cubic ScAu$_4$Sn (F$\bar{4}$3m, cubic) by PET-MAD-S 1.6 (machine-learned potential) => K$_0$ 104 GPa
MoAu6Al (P4/mmm) by PBEsol (remark: not the ground state) => K$_0$ 166 GPa